According to LAK with a full core hole on r2SCAN geometries, an O atom (neighbours Ga at 1.91 Å (which has 5 O), Ga at 2.02 Å (4 O), In at 2.32 Å (6 O), In at 2.35 Å (6 O); 1.75 Å from the defect) at an O vacancy (charge +2; the missing O was bonded to 3 Ga; nearest metals Ga at 1.6 Å, Ga at 2.3 Å, Ga at 3.0 Å, Ga at 3.2 Å and Ga at 3.3 Å) in amorphous mixed oxide of indium, gallium and zinc in the atomic proportions 1:4:1 (1 eV smearing, energy calibration from the experimental ZnO peak position) (remark: not checked against measurements; a learned potential made the glass; includes a lasting rearrangement of the glass) has an O K-edge absorption cross section at the 1st of 5 peaks of 1.04 Mb, a cross section at the 2nd of 5 maxima in the O K-edge NEXAFS of 0.86 Mb, a σ_peak (O K-edge XAS, peak 3 of 5) of 0.58 Mb, an O K-edge absorption cross section at the 4th of 5 peaks of 0.63 Mb and an O K-edge absorption cross section at the 5th of 5 peaks of 0.42 Mb. According to r2SCAN with half a core hole, an O atom (neighbours Ga at 1.81 Å (which has 5 O), Ga at 1.83 Å (5 O), In at 2.09 Å (6 O)) in amorphous In-Ga-Zn oxide (In:Ga:Zn = 2:3:1) (defect-free, quenched sample 6, 1 eV broadening, energy scale calibrated to ZnO's measured peak) (remark: not checked against measurements; a learned potential made the glass) has an O K-edge absorption cross section at the 1st of 3 peaks of 0.76 Mb, a cross section at the 2nd of 3 maxima in the O K-edge NEXAFS of 1.00 Mb and a σ_peak (O K-edge XAS, peak 3 of 3) of 0.90 Mb. At the r2SCAN with a full core hole level, an O atom (neighbours Zn at 1.89 Å (which has 4 O), Zn at 1.91 Å (4 O), In at 2.03 Å (6 O)) in amorphous mixed oxide of indium, gallium and zinc in the atomic proportions 1:1:2 (sample 5, generated by quenching, no defect introduced, smeared by 1 eV, energy axis anchored to the peak position measured for ZnO) (remark: not checked against measurements; a learned potential made the glass) shows an O K-edge absorption cross section at the 1st of 5 peaks of 1.04 Mb, a cross section at the 2nd of 5 maxima in the O K-edge NEXAFS of 0.71 Mb, a σ_peak (O K-edge XAS, peak 3 of 5) of 0.72 Mb, an O K-edge absorption cross section at the 4th of 5 peaks of 0.52 Mb and an O K-edge absorption cross section at the 5th of 5 peaks of 0.45 Mb. At the LAK with a full core hole on r2SCAN geometries level, an O atom (neighbours Ga at 1.85 Å (which has 4 O), Ga at 1.86 Å (4 O), In at 2.16 Å (6 O)) in amorphous mixed oxide of indium, gallium and zinc in the atomic proportions 1:2:1 (sample 7, generated by quenching, no defect introduced, smeared by 1 eV, energy axis anchored to the peak position measured for ZnO) (remark: not checked against measurements; a learned potential made the glass) shows an O K-edge absorption cross section at the 1st of 2 peaks of 1.03 Mb and a cross section at the 2nd of 2 maxima in the O K-edge NEXAFS of 1.03 Mb. According to r2SCAN with a full core hole, an O atom (neighbours Ga at 1.83 Å (which has 4 O), Zn at 2.00 Å (4 O), Zn at 2.04 Å (4 O), In at 2.22 Å (5 O)) in amorphous In-Ga-Zn oxide (In:Ga:Zn = 2:1:1) (defect-free, quenched sample 7, 1 eV broadening, energy scale calibrated to ZnO's measured peak) (remark: not checked against measurements; a learned potential made the glass) has an O K-edge absorption cross section at the 1st of 3 peaks of 0.86 Mb, a cross section at the 2nd of 3 maxima in the O K-edge NEXAFS of 1.21 Mb and a σ_peak (O K-edge XAS, peak 3 of 3) of 0.61 Mb. At the r2SCAN with half a core hole level, an O atom (neighbours Zn at 1.91 Å (which has 4 O), Zn at 1.96 Å (4 O), Zn at 2.00 Å (4 O), In at 2.18 Å (5 O)) in non-crystalline In-Zn oxide of metal composition In:Zn = 1:2 (sample 1, generated by quenching, no defect introduced, smeared by 1 eV, energy axis anchored to the peak position measured for ZnO) (remark: not checked against measurements; a learned potential made the glass) shows an O K-edge absorption cross section at the 1st of 2 peaks of 1.20 Mb and a cross section at the 2nd of 2 maxima in the O K-edge NEXAFS of 0.46 Mb. According to LAK with a full core hole on r2SCAN geometries, an O atom (neighbours Ga at 1.86 Å (which has 4 O), Ga at 1.93 Å (4 O), Ga at 2.00 Å (5 O)) in non-crystalline In-Ga oxide of metal composition In:Ga = 1:2 (sample 6, generated by quenching, no defect introduced, smeared by 1 eV, energy axis anchored to the peak position measured for ZnO) (remark: not checked against measurements; a learned potential made the glass) has an O K-edge absorption cross section at the 1st of 3 peaks of 1.45 Mb, a cross section at the 2nd of 3 maxima in the O K-edge NEXAFS of 0.80 Mb and a σ_peak (O K-edge XAS, peak 3 of 3) of 0.53 Mb. At the r2SCAN with half a core hole level, an O atom (neighbours Zn at 1.92 Å (which has 4 O), In at 2.07 Å (6 O), In at 2.09 Å (5 O)) in non-crystalline In-Zn oxide of metal composition In:Zn = 2:1 (sample 4, generated by quenching, no defect introduced, smeared by 1 eV, energy axis anchored to the peak position measured for ZnO) (remark: not checked against measurements; a learned potential made the glass) shows an O K-edge absorption cross section at the 1st of 2 peaks of 0.81 Mb and a cross section at the 2nd of 2 maxima in the O K-edge NEXAFS of 1.04 Mb. At the r2SCAN with a full core hole level, an O atom (neighbours Ga at 1.88 Å (which has 4 O), Zn at 1.93 Å (4 O), Ga at 1.96 Å (5 O)) in non-crystalline Ga-Zn oxide of metal composition Ga:Zn = 1:1 (sample 1, generated by quenching, no defect introduced, smeared by 1 eV, energy axis anchored to the peak position measured for ZnO) (remark: not checked against measurements; a learned potential made the glass) shows an O K-edge absorption cross section at the 1st of 4 peaks of 1.26 Mb, a cross section at the 2nd of 4 maxima in the O K-edge NEXAFS of 1.02 Mb, a σ_peak (O K-edge XAS, peak 3 of 4) of 0.52 Mb and an O K-edge absorption cross section at the 4th of 4 peaks of 0.46 Mb. According to r2SCAN with half a core hole, an O atom (neighbours In at 2.16 Å (which has 5 O), In at 2.17 Å (6 O), In at 2.28 Å (4 O), In at 2.59 Å (5 O); 3.4 Å from the defect) at an O vacancy (charge 0; the missing O was bonded to 2 In and 2 Ga; nearest metals In at 2.1 Å, In at 2.1 Å, Ga at 2.1 Å, Ga at 2.4 Å and In at 3.5 Å) in amorphous mixed oxide of indium, gallium and zinc in the atomic proportions 3:2:1 (1 eV smearing, energy calibration from the experimental ZnO peak position) (remark: not checked against measurements; a learned potential made the glass) has an O K-edge absorption cross section at the 1st of 4 peaks of 0.88 Mb, a cross section at the 2nd of 4 maxima in the O K-edge NEXAFS of 0.68 Mb, a σ_peak (O K-edge XAS, peak 3 of 4) of 1.17 Mb and an O K-edge absorption cross section at the 4th of 4 peaks of 0.41 Mb. According to LAK with a full core hole on r2SCAN geometries, an O atom (neighbours Ga at 1.89 Å (which has 5 O), Zn at 1.97 Å (4 O), In at 2.04 Å (5 O)) in low-density amorphous InGaZnO₄ (4.75 g/cm³) (sample 7, generated by quenching, no defect introduced, smeared by 1 eV, energy axis anchored to the peak position measured for ZnO) (remark: not checked against measurements; a learned potential made the glass) has an O K-edge absorption cross section at the 1st of 5 peaks of 0.83 Mb, a cross section at the 2nd of 5 maxima in the O K-edge NEXAFS of 0.85 Mb, a σ_peak (O K-edge XAS, peak 3 of 5) of 0.80 Mb, an O K-edge absorption cross section at the 4th of 5 peaks of 0.42 Mb and an O K-edge absorption cross section at the 5th of 5 peaks of 0.52 Mb. At the LAK with a full core hole on r2SCAN geometries level, an O atom (neighbours Ga at 1.85 Å (which has 4 O), In at 2.14 Å (5 O), In at 2.32 Å (6 O), In at 2.33 Å (6 O)) in non-crystalline In-Ga oxide of metal composition In:Ga = 2:1 (sample 6, generated by quenching, no defect introduced, smeared by 1 eV, energy axis anchored to the peak position measured for ZnO) (remark: not checked against measurements; a learned potential made the glass) shows an O K-edge absorption cross section at the 1st of 2 peaks of 1.05 Mb and a cross section at the 2nd of 2 maxima in the O K-edge NEXAFS of 0.77 Mb.